First-principles data

Ge2O8SiSn (space group Immm), uniaxial strain ε = +3% along [001] / PBEsol / hole effective mass (harmonic mean over directions): 1.398 m₀ / E_strained − E_unstrained: 9.181 meV atom⁻¹ / uniaxial tensile stress (negative in compression): 10.11 GPa